Ag3AuO6 (P1) by mBJ -> calculated band gap 1.16 eV
Cs2CuMnI5Cl (Fmm2), spins up-up-down by DFT-HSE06 -> calculated band gap 0.95 eV
Pb2Zr3O8 (C2/m), +0.5% biaxial strain in the (010) plane by DFT-HSE06 -> calculated band gap 4.55 eV
CaBeAsH (P3m1), on the lattice of CaBePH by HSEsol -> calculated band gap 1.71 eV
C10H4F2O2Se (Pnma) by HSE06+D3 -> calculated band gap 4.22 eV
CdCuTiSe4 (I-4) by DFT-PBEsol -> calculated band gap 0.00 eV
Ba2Ga3Al4Ge (P-4m2), +3% biaxial strain in the (001) plane by HSE03 -> calculated band gap 0.00 eV
Pb2HfZrO6 (P4/mmm) by evGW0@r2SCAN -> calculated band gap 2.40 eV
C2H8CdI2N4Te2 (P21/c) by DD-RSH-CAM -> calculated band gap 4.20 eV
WTa3Te8 (P-6m2), at 2 GPa by optB88-vdW -> calculated band gap 0.00 eV
MgLa2N (P63/mmc), on the lattice of MgSc2N by DFT-r2SCAN -> calculated band gap 0.00 eV
Al3P2As (C2/m), Immm order by BEEF-vdW -> calculated band gap 0.00 eV
ZnLa5S8 (I-4) by DFT-r2SCAN -> calculated band gap 0.00 eV
Ti2WAl2 (P4/mbm) by HSE12s -> calculated band gap 0.00 eV
C5H4O3 (P21/c), at 6 GPa by HSE06+D3 -> calculated band gap 4.28 eV
InAl3AsPSb2 (I212121), on the lattice of InGa3AsPSb2 by GW (G0W0@r2SCAN) -> calculated band gap 1.79 eV
Cr3Mg4Al4 (Cm), on the lattice of Cr3Al4In4 by BEEF-vdW -> calculated band gap 0.00 eV
Pd2PtCd2O8 (C2/m) by vdW-DF -> calculated band gap 1.07 eV
RbKLiSb (P-6m2) by revTPSS -> calculated band gap 0.61 eV
Cd2SnSe3S (Cm), +1.2% uniaxial strain along [001] by GLLB-SC -> calculated band gap 2.36 eV
TiBi (P213), on the lattice of ZrBi by DFT-r2SCAN -> calculated band gap 0.00 eV
CaCuZn2Se4 (I-42m) by AM05 -> calculated band gap 0.00 eV
Fe4Rh (I4/m) by WC -> calculated band gap 0.00 eV
Sb2O3 (P63mc), at 4 GPa by DFT-HSE06 -> calculated band gap 1.52 eV; vs lab value: Sb2O3 (senarmontite, Fd-3m) at ambient pressure: band gap 4.2 eV